Calculated properties

1. Si (Fd-3m), in shear on (111) along [11-2], other stresses relaxed: r2SCAN strain perpendicular to the slip plane at a shear strain of 42% -2.0 %, strain perpendicular to the slip plane at a shear strain of 45.5% -2.5 %